Computed values

When Mn5Cs2O9 (No. 164) is calculated with r2SCAN+U, the net spin moment is 0.0 μB per atom.